First-principles data

Calculations on Cd₄MnTe₅ (I4̄) with r2SCAN+rVV10 shifted to the HSE06 gap yield an ordinary index no at 589 nm (E ⊥ c) of 3.05 and an index of refraction for c-polarized light (589 nm) of 3.06. With DFT-r2SCAN, we obtain for Ag₇Au₃Sb (P3m1) an absorption cross section per unit volume of a small sphere in water from 400 to 700 nm of 25 μm²/μm³ and an absorption cross section per unit volume of a small sphere in water from 700 to 1350 nm of 3.3 μm²/μm³. With DFT-r2SCAN, we obtain for Ti₃Ta₃N (Fd3̄m) an ωp of 2.04 eV, a vF,rms of 1.61 ×10⁵ m/s and an electrical resistivity times electron MFP of 21.5 ×10⁻¹⁶ Ω m². Calculations on MoB₂O₆ (C2) with DFT-r2SCAN yield an effective electron mass in the b direction of 2.7 m₀, a mn* at 6° to the bc-plane normal of 3.4 m₀ and an effective electron mass at 6° to the c direction of 13 m₀. Calculations on Ra4Mn3AmO12 (R-3m) with r2SCAN+U yield a cell volume per atom of 15 A^3/atom. Calculations on YFe (R3̄m) with r2SCAN+rVV10 yield an ωp of 3.34 eV, a vF,rms of 3.42 ×10⁵ m/s, an electrical resistivity times electron MFP of 16.5 ×10⁻¹⁶ Ω m², a plasma frequency along the direction where it is lowest of 2.61 eV, a Drude plasma energy (maximum over directions) of 3.64 eV and a resistivity scaling figure of merit ρλ for the best axis of 13.1 ×10⁻¹⁶ Ω m². Calculations on ZnMn2GeO6 (R3) with r2SCAN+U yield a shear modulus of 67.8 GPa, an elastic modulus (E) of 181 GPa, a Poisson's ratio ν of 0.33, a ρ of 5.62 g/cm3, a modulus of hydrostatic compression of 175 GPa and an elastic anisotropy (universal index) of 1.1. Calculations on InGa2PaCl8 (P2/m) with r2SCAN+rVV10 shifted to the HSE06 gap yield a refractive index in the long-wavelength limit of 1.97, an ε∞ of 3.89, a refractive index at a wavelength of 589 nm of 2.10, a Δn (long-wavelength limit) of 0.148, a 589 nm birefringence of 0.222 and a direct optical absorption onset E_onset at 1 μm⁻¹ of 2.47 eV. Calculations on Rb₃PdH₅ (P4/mbm) with DFT-r2SCAN yield a mh* (ab plane) of 1.2 m₀ and a hole mass parallel to the c-axis of 1.2 m₀. With DFT-r2SCAN, we obtain for La6CoIrPt2 (R3) an Ir 5d electron count per atom (filled states) of 8.0, a centroid of the occupied Ir 5d PDOS (EF = 0) of -2.74 eV, a Pt 5d electron count per atom (filled states) of 8.9 and a centroid of the occupied Pt 5d PDOS (EF = 0) of -3.73 eV. Calculations on Sc₂CoSn₂ (I4₁/amd) with DFT-r2SCAN yield a spontaneous magnetization of 0.11 T and a spin polarization at EF of 91 %. Calculations on TlCrS₂ (R3m) with DFT-r2SCAN yield an occupied S 3p band center relative to the valence band maximum of -3.24 eV. Calculations on Ba₂Cu₂F₇ (P1̄) with r2SCAN+U yield a magnetic moment per atom of 0.1 μB/atom. With DFT-r2SCAN, we obtain for Cu₃(P₂O₇)₂ (P1̄) a density of states effective mass for electrons of 5.8 m₀, an effective density of states in the conduction band at 300 K of 3.5e+20 per cm³, an energy difference from the first conduction band to the next with the same spin of 0.03 eV, an energy distance to the bottom of the conduction band of opposite spin of 0.03 eV, an effective mass (holes) of 6.7 m₀ and a m*_DOS,h of 7.4 m₀. Calculations on Cs₂As₃ (Fmmm) with r2SCAN with spin–orbit coupling yield an energy separation of the spin-split valence bands of 0.00 meV, a valence-band spin-splitting coefficient α of 0.00 eV Å, a SOC-induced conduction-band spin splitting of 0.00 meV and a conduction band spin splitting parameter αc of 0.00 eV Å. Calculations on ZnGa₃Sb₄ (I4̄2m) with r2SCAN+rVV10 yield a B0 of 55 GPa.